Computed values

With r2SCAN+rVV10, we obtain for thiophene adsorbed on bare anatase TiO2(101) (associative (non-dissociative) adsorption at 0.86 nm⁻²) a shortest bond length between an S atom of the adsorbate and an Ti atom of the surface of 2.88 Å and a maximum change in S–C bond length upon adsorption of 0.011 Å. Calculations on Cu at the coincidence interface of Ru(0001) with bcc Ta(110) (substituting on the most compressed Ru site, one solute atom per 0.76 nm², matched at 6:5 surface cells, rotated by 19.5°, Ta strained by 0.2% and -1.8%) with r2SCAN (remark: not checked against measurements; an idealized interface, with no sites tried inside the Ta) yield a solute segregation energy, referenced to a substitutional site in bulk Ru (negative values favour segregation) of -0.12 eV. Calculations on CO-covered Al/Ni-terminated NiAl(110) (cell cross-section 0.94 nm^2) with rev-vdW-DF2 yield a work function Φ at 12.8 nm⁻² of 5.60 eV and a mean net charge per adsorbate from Bader analysis, coverage 12.8 per nm² of -0.32 e. With rev-vdW-DF2, we obtain for breakdown of CH2C(C)CCHCHC already adsorbed on ruthenium (0001) into CCHCHC* and CH2CC* (remark: not checked against measurements) a surface reaction energy ΔE, each adsorbate in its own cell of -0.33 eV.